DFT results

Compound & Space group & Case & Theory & Remark & Result \\
\hline
CaPtAuAl2 & P4/nmm & (100) surface, 4.3 Å film & HISS+SOC & doubtful & mean density of states in a window of roughly ±0.2 eV centred on EF 0.348 states/eV per atom \\
MgTiCu4 & F-43m, no. 216 & substitutional zirconium impurity at the titanium site (Zr_{Ti}), 1-in-4 replacement & AM05 & doubtful: it includes the strain energy of another functional's geometry & ΔE_sub -0.5 eV \\